First-principles data

Q: What does r2SCAN give for VMo3S7 (R3, No. 146) (remark: the magnetic order is undecided)?
A: The magnetic moment per atom is 0.0 μB per atom.

Q: What does PBE give for the Ca5Sb3 (0001) surface (P63/mcm, No. 193) (same orientation, cut at a different position)?
A: The surface energy σ is 0.6 J m-2.

Task: estimate the HSE06 result for LaNiSbO6 (P312, No. 149).
Answer: calculated energy gap 3.2 eV

Q: What does r2SCAN+rVV10 give for YbThIr (Cmcm)?
A: The formation energy is -0.7 eV/atom.

Q: What does r2SCAN give for Cu2Zn2S3 (P-6m2, No. 187)?
A: The formation energy is -0.5 eV/atom.

Task: estimate the r2SCAN result for Ca2SmIr2 (C2/m, No. 12).
Answer: mass density 8.10 g/cm3 and electronic DOS g(E_F) 0.482 per eV per atom

Task: estimate the r2SCAN+rVV10 result for YInF6 (Pmn21, No. 31).
Answer: VB1–VB2 splitting at the VBM 0.06 eV, closest approach in energy of the next band to the lowest conduction band in the vicinity of the CBM 2.28 eV, closest approach in energy of the top valence band to the next lower band around the VBM 0.00 eV, energy separation between the CBM and the opposite-spin conduction band edge 0.00 eV and energy separation between the VBM and the opposite-spin valence band edge 0.00 eV

Task: estimate the r2SCAN result for NdOS (Cmce, No. 64).
Answer: mass density 5.74 g/cm3 and decomposition energy (negative if stable) 4 meV per atom